Computed values

C$_{13}$H$_{14}$Cl$_2$N$_2$Pb(001) surface (space group P2$_1$/m), top layer 2 H, then 2 H and Cl, from the bulk band edges
functional: r2SCAN+rVV10
electron affinity: 2.41 eV

cotunnite (PbCl2) (space group Pnma), (100) surface, ending in Cl over Pb and Cl, from the bulk band edges
functional: HSE06 hybrid DFT
electron affinity: 3.16 eV

Ni0.375Mg0.625MoO4 (space group P2/c), random alloy
functional: r2SCAN+U
volume: 10.8 Å³ per atom

ScCuSb$_2$S$_5$ (space group Cmc2$_1$), F-for-S substitution (F$_{S}$), site 4a at 0 0.15 0.43, in the growth that favours it most
functional: r2SCAN+rVV10 with HSE06 band edges
formation energy with Fermi level in mid gap: 1.26 eV

β-Si$_3$N$_4$, Cd-for-Si substitution (Cd$_{Si}$)
functional: r2SCAN with HSE06 band edges
remark: further charges may be stable
emission width at 300 K (electron capture at charge -1): 0.64 eV

Y$_3$Ge$_5$(031) surface (space group Fdd2), top layer half a layer of Ge, then Ge and Ge
functional: r2SCAN meta-GGA
mean surface energy: 0.85 J/m²
mean tensile surface stress averaged over directions: 1.3 N/m

TlTaS3 (space group Pnma), Pb on Tl's site
functional: HSE06 hybrid DFT
transition level above valence band (+1/0): 1.09 eV
transition level below conduction band (+1/0): 0.00 eV

full-Heusler SnVFe$_2$(110) surface, top layer SnVFe2, then SnVFe2
functional: r2SCAN meta-GGA
surface energy: 1.62 J/m²